First-principles data

Task: estimate the DFT (LDA) result for InScO3 in Cm, No. 8.
Answer: mean electron effective mass 0.34 electron masses

Task: estimate the WC result for FeCo9 in P-6m2 (at 3 GPa).
Answer: density of states within about 0.2 eV of the Fermi level 0.971 states/eV per atom, spin polarisation near the Fermi level -53.27 % and largest spin moment on one atom 2.177 μB

Q: What does DFT (PBEsol) give for hcp Ni in P63/mmc (remark: doubtful)?
A: The mean Fermi velocity is 2.152 10⁵ m/s.

Task: estimate the DFT (PBE) result for TaVN2 in P-6 (-0.75% uniaxial strain along [0001]).
Answer: volume 10.4 Å³ per atom

Task: estimate the PBE+U result for Mn2Li6O7 in C2/m, No. 12.
Answer: volume 8.8 Å³ per atom

Task: estimate the DFT (PBE) result for Ba2AlNbO6 in Fm-3m (remark: doubtful).
Answer: mean electron effective mass 1.01 electron masses

Q: What does TPSS give for Sn6Ni2Co in I4/mmm, No. 139 (under biaxial strain of -0.8% in the (001) plane)?
A: The density of states within about 0.2 eV of the Fermi level is 0.388 states/eV per atom.

Task: estimate the PET-OMAD-S (machine-learned potential) result for InAl3As4 in P-4m2 (on the lattice of GaAl3As4).
Answer: lowest optical phonon at the zone centre (negative if imaginary) 45.03 cm⁻¹

Q: What does PBE+D3(BJ) give for Pt2S3Se in P3m1?
A: The formation energy is -0.41 eV per atom.

Q: What does DFT (PBE) give for SnCSiO6 in P2?
A: The density is 3.519 g/cm³, the mean distance to the nearest neighbour is 1.531 Å, the lattice constant a is 4.800 Å, the lattice constant b is 5.512 Å, the lattice constant c is 5.072 Å and the β of the conventional cell is 116.4 °.

Task: estimate the r²SCAN+rVV10 result for CdB2ZrO6 in R-3 (-1% biaxial strain in the (0001) plane).
Answer: computed smallest direct gap 4.843 eV

Task: estimate the DFT (r2SCAN) result for beta-BeO.
Answer: hole mass (harmonic mean over directions) 1.238 m_e

Q: What does DFT (PBEsol) give for NaSbO2 in P4mm (+2% biaxial strain in the (110) plane, other dimensions held) (remark: doubtful)?
A: The mean in-plane stress, positive in tension is 2.386 GPa.

Task: estimate the DFT (r2SCAN) result for Pb3Hf2SnO9 in P4/mmm (at 3 GPa).
Answer: volume 13.6 Å³ per atom

Task: estimate the DFT (PBEsol) result for NaAgNb2O6 in R3.
Answer: computed band gap 1.96 eV

Q: What does DFT (PBE) give for cubic CdF2 (under biaxial strain of +0.8% in the (111) plane)?
A: The static dielectric constant is 9.3.
Measurements on unstrained CdF2 (Fm-3m) find a static permittivity of 8.33 (300 K, at 0.1-10 MHz).

Q: What does mBJ give for Sn2HfBa3O9 in P4/mmm, No. 123 (under biaxial strain of -3% in the (001) plane)?
A: The computed smallest direct gap is 3.809 eV.

Q: What does DFT (PBEsol) give for VNbO4 in Pc?
A: The shortest distance from Nb to its first shell of neighbours is 1.921 Å and the longest distance from Nb to its first shell of neighbours is 2.073 Å.

Task: estimate the DFT (LDA) result for a sheet of Ti2Te2P.
Answer: computed band gap 0.00 eV

Q: What does PET-OMat-S (machine-learned potential) give for NiCoO2 in P2/m, No. 10 (under biaxial strain of +2.4% in the (100) plane) (remark: doubtful)?
A: The energy relative to the unstrained cell is 10.24 meV/atom and the mean in-plane stress, positive in tension is 6.917 GPa.

Q: What does DFT (PBEsol) give for ZrSc2SrO6 in Pmc21, No. 26?
A: The density is 5.033 g/cm³, the mean distance to the nearest neighbour is 2.096 Å, the lattice constant a is 8.067 Å, the lattice constant b is 5.332 Å, the lattice constant c is 5.595 Å and the mean distance from the Zr site to its 6 nearest neighbours is 2.207 Å.

Task: estimate the rev-vdW-DF2 result for WMo3Te8 in Imm2 (+1.2% uniaxial strain along [001]).
Answer: computed band gap 0.70 eV

Task: estimate the SevenNet-0 (machine-learned potential) result for Al2CuCo in P4/mmm, No. 123 (-0.75% axial strain in the [100] direction).
Answer: volume 12.6 Å³ per atom

Q: What does DFT (PBE) give for BAs in P63/mmc, No. 194?
A: The formation energy is 0.98 eV per atom.